Calculated properties

Formula & Symmetry & Method & Result \\
\hline
SrMg2Al2 & I4/mmm & DFT-r2SCAN & width of the photon-energy range with hyperbolic dispersion 0.00 eV; mean imaginary dielectric constant ε₂ due to interband transitions at wavelengths of 800 to 2500 nm 19 \\
Na3IrCl7 & Cm & r2SCAN+rVV10 & mh* at 21° from [10−1] 2.7 mₑ; mh* at 5° from [101] 4.0 mₑ; hole effective mass along the b axis 4.9 mₑ \\